{"compound": "aqueous-phase scission of the hafnium–oxygen bond in Hf(OH)3-OHf(OH)3 (a molecular model for HfO2) by the H2PO4⁻ ion", "system": "3 further explicit waters, etchant at 1 mol/L, a path on which the metal first binds the new group", "method": "B3LYP-D4/C-PCM", "remark": "this method missed its lab check; the metal has fewer neighbors than in many solids, so may react far more easily than its film; the metal may hold too few waters; ωB97M-V's barriers on metals are below measured ones; forms with a further bridge, which can be much lower, were left out", "free energy difference at 25 °C between the two points that fix the ωB97M-V barrier (upper minus lower) [kJ/mol]": 34.7}
{"compound": "the aqueous cleavage of the Si-N bond of Si(CH3)3-NHSiH3 (a cluster model of SiCN) by H2F3⁻", "system": "3 further explicit waters, etchant at 1 mol/L, direct path with no adduct", "method": "B3LYP-D4/C-PCM", "remark": "this method missed its lab check; ωB97M-V's Si-N barriers are far below those from measured etch rates", "free energy difference at 25 °C between the two points that fix the ωB97M-V barrier (upper minus lower) [kJ/mol]": 61.2}
{"compound": "the aqueous oxidation of the Ge-H bond of Ge(SiH3)(OH)2-H (a cluster model of SiGe) by H2O2", "system": "3 further explicit waters, etchant at 1 mol/L, multistep oxidation", "method": "B3LYP-D4/C-PCM", "remark": "this method missed its lab check; ωB97M-V's barriers for Ge and SiGe are far above those from measured etch rates", "free energy difference at 25 °C between the two points that fix the ωB97M-V barrier (upper minus lower) [kJ/mol]": 130.5}
{"compound": "reaction of F⁻ with SiH3-SiH3 in water breaking the Si-Si bond (cluster model of Si)", "system": "no further explicit waters, etchant at 1 mol/L, associative path", "method": "B3LYP-D4/C-PCM", "remark": "this method missed its lab check; rough, as its top isn't a saddle; with so few waters the barrier may be far off", "free energy difference at 25 °C between the two points that fix the ωB97M-V barrier (upper minus lower) [kJ/mol]": 37.9}
{"compound": "oxidation of the Ge–H bond in the SiGe cluster model Ge(GeH3)(SiH3)2–H by HO2⁻ in water", "system": "3 further explicit waters, etchant at 1 mol/L, one-step oxidation", "method": "B3LYP-D4/C-PCM", "remark": "this method missed its lab check; ωB97M-V's barriers for Ge and SiGe are far above those from measured etch rates", "free energy difference at 25 °C between the two points that fix the ωB97M-V barrier (upper minus lower) [kJ/mol]": 100.7}
{"compound": "cleavage of the B–O bond in the borosilicate glass model cluster B(OH)2–OSi(OH)3 by aqueous F⁻", "system": "no further explicit waters, etchant at 1 mol/L, associative path", "method": "B3LYP-D4/C-PCM", "remark": "this method missed its lab check; with so few waters the barrier may be far off", "free energy difference at 25 °C between the two points that fix the ωB97M-V barrier (upper minus lower) [kJ/mol]": 78.2}
{"compound": "the aqueous cleavage of the Si-N bond of SiF3-N(SiH3)2 (a cluster model of silicon nitride) by OH⁻", "system": "2 further explicit waters, etchant at 1 mol/L, associative path", "method": "B3LYP-D4/C-PCM", "remark": "this method missed its lab check; ωB97M-V's Si-N barriers are far below those from measured etch rates", "free energy difference at 25 °C between the two points that fix the ωB97M-V barrier (upper minus lower) [kJ/mol]": 76.6}
{"compound": "aqueous cleavage of the Si-H bond of Si-H on the dimer of a nine-atom cage cut from Si(100) and capped with H (a cluster model of silicon) by HF with H3O⁺", "system": "3 further explicit waters, etchant at 1 mol/L, its parts already together, direct path with no adduct", "method": "B3LYP-D4/C-PCM", "remark": "this method missed its lab check", "free energy difference at 25 °C between the two points that fix the ωB97M-V barrier (upper minus lower) [kJ/mol]": 154.7}
{"compound": "HCl attack on a Ge(SiH3)3-OH cluster representing SiGe with Ge–O bond rupture in aqueous medium", "system": "3 further explicit waters, etchant at 1 mol/L, its parts already together, associative path", "method": "B3LYP-D4/C-PCM", "remark": "this method missed its lab check", "free energy difference at 25 °C between the two points that fix the ωB97M-V barrier (upper minus lower) [kJ/mol]": 26.0}
{"compound": "breaking of the P–O linkage by H3PO4 in water for phosphosilicate glass modeled as the PO(OH)2-OPO(OH)2 cluster", "system": "3 further explicit waters, etchant at 1 mol/L, associative path", "method": "B3LYP-D4/C-PCM", "remark": "this method missed its lab check", "free energy difference at 25 °C between the two points that fix the ωB97M-V barrier (upper minus lower) [kJ/mol]": 118.4}
{"compound": "the aqueous cleavage of the Sc-O bond of Sc(OH)2(H2O)-OSc(OH)2(H2O) (a cluster model of Sc2O3) by HF", "system": "3 further explicit waters, etchant at 1 mol/L, a path on which the metal first binds the new group", "method": "B3LYP-D4/C-PCM", "remark": "this method missed its lab check; the metal has fewer neighbors than in many solids, so may react far more easily than its film; the metal may hold too few waters; ωB97M-V's barriers on metals are below measured ones; forms with a further bridge, which can be much lower, were left out", "free energy difference at 25 °C between the two points that fix the ωB97M-V barrier (upper minus lower) [kJ/mol]": 34.4}
{"compound": "HCl attack on a Cd(OH)(H2O)2-SeH cluster representing CdSe with Cd–Se bond rupture in aqueous medium", "system": "3 further explicit waters, etchant at 1 mol/L, its parts already together, a path on which the metal first binds the new group", "method": "B3LYP-D4/C-PCM", "remark": "this method missed its lab check; the metal has fewer neighbors than in many solids, so may react far more easily than its film; the metal may hold too few waters; ωB97M-V's barriers on metals are below measured ones", "free energy difference at 25 °C between the two points that fix the ωB97M-V barrier (upper minus lower) [kJ/mol]": 59.5}